Task: estimate the r2SCAN+D4 result for the (100) surface of triclinic LiC₃₂O₄N₂H₃₃ (P1, #1).
Answer: E_surf 0.13 J/m2

Q: What does r2SCAN meta-GGA give for the (21̄1̄2) surface of trigonal AgHfTi₂Se₆ (P3̄1m, #162)?
A: The E_surf is 0.33 J/m2.